crystal  functional  result
interfacial Si hop in Si(110)/SiO2 (model C, path Si³⁺-O-Si⁴⁺, across #34, Si-O-Si = 156°, strain = -4.0%)  PET-MAD (a learned potential)  defect formation energy relative to the atom in c-Si 4.94 eV; migration energy 0.527 eV
P hopping along Si⁰-Si²⁺-O at a Si(001)/SiO2 interface, model A (entry 50: Si-Si 2.35 Å, Si-O-Si 148°) at +3.0% strain  PET-MAD (a learned potential)  defect formation energy relative to the atom in c-Si 2.14 eV; migration energy 1.55 eV
O jump along O–Si(IV)–O in a-SiO2 (model B, site 50, ∠Si–O–Si = 129° and 134°, ε = -2.1%)  PET-MAD (a learned potential)  defect formation energy relative to the atom in c-Si 4.32 eV; migration energy 1.86 eV
Si⁰→Si³⁺→O jump of sulfur in model E of the Si(111)/SiO2 interface (entry 33: Si-Si distance 2.43 Å, Si-O-Si angle 131°)  PET-MAD (a learned potential)  defect formation energy relative to the atom in c-Si -2.40 eV; migration energy 4.80 eV
Rb jump along Si(0)-Si(2+)-O in model A of the SiO2/Si(001) interface (entry 12, with Si-Si bond length 2.33 Å and Si-O-Si bond angle 138°)  HSE06 (VASP, on relaxed structures, force limit: 0.02, mesh: 4)  defect formation energy relative to the atom in c-Si -3.32 eV; migration energy 0.0758 eV
Pb jump along the O-Si⁴⁺-O unit at site 40, with Si-O-Si angles of 160° and 117°, in model A of the Si(110)/SiO2 interface strained by -0.1%  PET-MAD (a learned potential)  defect formation energy relative to the atom in c-Si 3.36 eV; site energy difference (final site minus initial site) -0.779 eV
C hopping along NH(for O)-Si⁴⁺-O at a Si(110)/SiO2 interface, model A (around 21: Si-O-Si 141° and 117°) at -2.0% strain  PET-MAD (a learned potential)  defect formation energy relative to the atom in c-Si 2.85 eV; site energy difference (final site minus initial site) 2.00 eV
O→O hop of Ge across Si⁴⁺ at the (110) Si/SiO2 interface (model A, site 1, θ(Si–O–Si) = 125°, 138°)  r2SCAN (VASP, on a learned potential's structure)  defect formation energy relative to the atom in c-Si 3.94 eV; site energy difference (final site minus initial site) 0.520 eV
As migration along the Si⁰-Si¹⁺-O path at the Si(111)/SiO2 interface (model A, entry 36: Si-Si bond length 2.37 Å, Si-O-Si bond angle 139°) under +0.4% strain  HSE06 (CP2K, on a learned potential's structure)  defect formation energy relative to the atom in c-Si 1.42 eV; site energy difference (final site minus initial site) 2.62 eV
Si⁰–Sn–O diffusion pathway of B, with Sn substituted for Si²⁺, in the -5.0%-strained Si(001)/SiO2 interface model A (entry 32: Si–Si distance 2.36 Å, Si–O–Si angle 142°)  PET-MAD (a learned potential)  defect formation energy relative to the atom in c-Si 1.76 eV; site energy difference (final site minus initial site) 0.658 eV
Si hopping along Si⁰-Pb(for Si²⁺)-O at a Si(001)/SiO2 interface, model A (entry 38: Si-Si 2.34 Å, Si-O-Si 143°)  PET-MAD (a learned potential)  defect formation energy relative to the atom in c-Si 3.77 eV; site energy difference (final site minus initial site) -3.22 eV
Se hop across Si-O-Si unit no. 16 (130°), along Si(IV)-O-Si(IV), in SiO2 glass (model B, strain -2.1%)  DFT-HSE06  defect formation energy relative to the atom in c-Si 0.594 eV; site energy difference (final site minus initial site) 0.0206 eV; migration energy 0.997 eV
Rn hopping along O-Si⁴⁺-O in large amorphous SiO2, model A (around 60: Si-O-Si 125° and 125°)  HSE06 (VASP, on a learned potential's structure)  defect formation energy relative to the atom in c-Si -7.23 eV; site energy difference (final site minus initial site) 0.203 eV
Ar migration along the Si⁰–Si²⁺–O path at the Si(001)/SiO2 interface under +5.0% strain (model A, entry 15, Si–Si distance 2.34 Å, Si–O–Si angle 138°)  PET-MAD (a learned potential)  defect formation energy relative to the atom in c-Si -2.13 eV; migration energy 0.219 eV
interfacial C in +4.0%-strained Si(110)/SiO2 (hop path Si⁰→Si³⁺→O, model A, entry #8: r(Si–Si) = 2.34 Å, θ(Si–O–Si) = 134°)  r2SCAN (VASP, relaxed)  defect formation energy relative to the atom in c-Si 0.986 eV; site energy difference (final site minus initial site) 2.67 eV
Si(2+)→S→Si(4+) diffusion step of Pb (rough Si(001)/SiO2 interface, S in place of O, across site 26, θ(Si-O-Si) = 159°)  r2SCAN (VASP, relaxed)  defect formation energy relative to the atom in c-Si 0.75 eV; site energy difference (final site minus initial site) 0.153 eV
N hopping along Si²⁺-S(for O)-Si³⁺ at a rough Si(001)/SiO2 interface (across 31: Si-O-Si 172°)  PET-MAD (a learned potential)  defect formation energy relative to the atom in c-Si 0.909 eV; migration energy 0.255 eV
Sb migration along Si³⁺–O–Si⁴⁺ at a rough Si(001)/SiO2 interface under +5.0% strain (across bridge 28, Si–O–Si angle 163°)  PET-MAD (a learned potential)  defect formation energy relative to the atom in c-Si 4.89 eV; migration energy 0.257 eV
Na migrating along Al-O-Si⁴⁺ (Al substituting for Si⁴⁺) in amorphous SiO2 (model B, across 2, Si-O-Si bond angle 117°)  PET-MAD (a learned potential)  defect formation energy relative to the atom in c-Si -5.86 eV; site energy difference (final site minus initial site) 0.187 eV
H diffusing in amorphous SiO2 by the P-Si(IV)-CH2 pathway with two O atoms replaced by P and CH2 (model E, around site no. 31, θ(Si-O-Si) = 120° and 120°)  PET-MAD (a learned potential)  defect formation energy relative to the atom in c-Si -2.40 eV; migration energy 2.63 eV
N migration along the O–Si⁴⁺–O path in a-SiO2 (model A, around site 143, Si–O–Si angles 174° and 130°)  PET-MAD (a learned potential)  defect formation energy relative to the atom in c-Si 4.21 eV; site energy difference (final site minus initial site) -0.391 eV
Sb hopping along Pb(for Si⁴⁺)-O-Si⁴⁺ in amorphous SiO2, model A (across 1: Si-O-Si 119°)  PET-MAD (a learned potential)  defect formation energy relative to the atom in c-Si 0.936 eV; site energy difference (final site minus initial site) -0.107 eV
Si jump along the Sn–O–Si(IV) linkage at the Si(001)–SiO2 interface (Sn on the Si(II) site, model A, crossing no. 17, Si–O–Si angle of 144°)  PET-MAD (a learned potential)  defect formation energy relative to the atom in c-Si 1.64 eV; site energy difference (final site minus initial site) 1.82 eV
H migration along the Si⁰-Si¹⁺-O pathway at a thick Si(001)/SiO2 interface (model H, entry 29, Si-Si bond length 2.36 Å, Si-O-Si bond angle 145°)  DFT-HSE06  defect formation energy relative to the atom in c-Si -0.0614 eV; site energy difference (final site minus initial site) -0.126 eV; migration energy 0.89 eV